* ScRhGa3 [Pm-3m]: r2SCAN meta-GGA (remark: metallic, and in good metals electrons carry most of the heat) K/μ 2.19, longitudinal sound velocity v_L 5.22 km s⁻¹, speed of sound (transverse waves) 2.78 km s⁻¹, average sound velocity 3.11 km s⁻¹, Debye temperature (Θ_D) 367 K, κ_ph,min 0.94 W/m·K
* Ti2PtC [R-3m]: r2SCAN meta-GGA (remark: metallic, and in good metals electrons carry most of the heat) K/μ 2.28, longitudinal sound velocity v_L 5.89 km s⁻¹, speed of sound (transverse waves) 3.10 km s⁻¹, average sound velocity 3.46 km s⁻¹, Debye temperature (Θ_D) 438 K, κ_ph,min 1.2 W/m·K
* stannite Cu2MnSnS4 [I-42m]: r2SCAN meta-GGA K/μ 2.83, longitudinal sound velocity v_L 4.93 km s⁻¹, speed of sound (transverse waves) 2.42 km s⁻¹, average sound velocity 2.72 km s⁻¹, Debye temperature (Θ_D) 296 K, κ_ph,min 0.73 W/m·K
* SrGaAlTe₄ [P4/nbm]: r2SCAN+rVV10 K/μ 1.63, longitudinal sound velocity v_L 3.22 km s⁻¹, speed of sound (transverse waves) 1.87 km s⁻¹, average sound velocity 2.08 km s⁻¹, Debye temperature (Θ_D) 194 K, κ_ph,min 0.38 W/m·K
* KAgF₃ [Pnma]: r2SCAN meta-GGA K/μ 3.27, longitudinal sound velocity v_L 4.03 km s⁻¹, speed of sound (transverse waves) 1.88 km s⁻¹, average sound velocity 2.11 km s⁻¹, Debye temperature (Θ_D) 249 K, κ_ph,min 0.68 W/m·K
* Ag₂Zn [C2/m]: r2SCAN meta-GGA (remark: metallic, and in good metals electrons carry most of the heat) K/μ 4.34, longitudinal sound velocity v_L 3.75 km s⁻¹, speed of sound (transverse waves) 1.57 km s⁻¹, average sound velocity 1.78 km s⁻¹, Debye temperature (Θ_D) 210 K, κ_ph,min 0.60 W/m·K
* KBiO₂ [C2/c]: r2SCAN meta-GGA K/μ 1.69, longitudinal sound velocity v_L 3.10 km s⁻¹, speed of sound (transverse waves) 1.79 km s⁻¹, average sound velocity 1.98 km s⁻¹, Debye temperature (Θ_D) 221 K, κ_ph,min 0.52 W/m·K
* Ba₂La₂ZnW₂O₁₂ [R3̄]: r2SCAN meta-GGA K/μ 2.14, longitudinal sound velocity v_L 4.93 km s⁻¹, speed of sound (transverse waves) 2.64 km s⁻¹, average sound velocity 2.95 km s⁻¹, Debye temperature (Θ_D) 369 K, κ_ph,min 1.0 W/m·K
* CaZr4Zn5 [P4/mmm]: r2SCAN meta-GGA (remark: metallic, and in good metals electrons carry most of the heat) K/μ 1.97, longitudinal sound velocity v_L 4.92 km s⁻¹, speed of sound (transverse waves) 2.71 km s⁻¹, average sound velocity 3.02 km s⁻¹, Debye temperature (Θ_D) 335 K, κ_ph,min 0.80 W/m·K
* Am₂O₂Br [C2/m]: r2SCAN meta-GGA K/μ 2.59, longitudinal sound velocity v_L 3.03 km s⁻¹, speed of sound (transverse waves) 1.53 km s⁻¹, average sound velocity 1.71 km s⁻¹, Debye temperature (Θ_D) 185 K, κ_ph,min 0.44 W/m·K
* La₃Ga₂AlO₉ [P3̄m1]: r2SCAN meta-GGA K/μ 1.65, longitudinal sound velocity v_L 7.21 km s⁻¹, speed of sound (transverse waves) 4.18 km s⁻¹, average sound velocity 4.63 km s⁻¹, Debye temperature (Θ_D) 613 K, κ_ph,min 1.7 W/m·K
* MgZnTe₂ [R3m]: r2SCAN+rVV10 K/μ 2.53, longitudinal sound velocity v_L 3.80 km s⁻¹, speed of sound (transverse waves) 1.94 km s⁻¹, average sound velocity 2.17 km s⁻¹, Debye temperature (Θ_D) 206 K, κ_ph,min 0.44 W/m·K
* Ag₆VF₁₂ [R3̄]: r2SCAN meta-GGA K/μ 9.88, longitudinal sound velocity v_L 3.11 km s⁻¹, speed of sound (transverse waves) 0.93 km s⁻¹, average sound velocity 1.06 km s⁻¹, Debye temperature (Θ_D) 128 K, κ_ph,min 0.46 W/m·K
* Ba₃Te₄O₁₁ [P1̄]: r2SCAN meta-GGA K/μ 1.88, longitudinal sound velocity v_L 3.24 km s⁻¹, speed of sound (transverse waves) 1.81 km s⁻¹, average sound velocity 2.01 km s⁻¹, Debye temperature (Θ_D) 226 K, κ_ph,min 0.54 W/m·K
* Pt₇Ge [Fm3̄m]: r2SCAN meta-GGA (remark: metallic, and in good metals electrons carry most of the heat) K/μ 5.46, longitudinal sound velocity v_L 3.99 km s⁻¹, speed of sound (transverse waves) 1.53 km s⁻¹, average sound velocity 1.73 km s⁻¹, Debye temperature (Θ_D) 208 K, κ_ph,min 0.64 W/m·K
* Sr₄NF₅ [Immm]: r2SCAN meta-GGA K/μ 1.95, longitudinal sound velocity v_L 4.96 km s⁻¹, speed of sound (transverse waves) 2.74 km s⁻¹, average sound velocity 3.05 km s⁻¹, Debye temperature (Θ_D) 345 K, κ_ph,min 0.84 W/m·K